First-principles data

monoclinic Ta$_2$Nb$_2$Pt (Cm, No. 8) was studied in r²SCAN+SOC (remark: doubtful: it includes the strain energy of another functional's geometry), where its energy of mixing from Nb4Pt and Ta4Pt in the C2/m structure equals 0.442 meV/atom.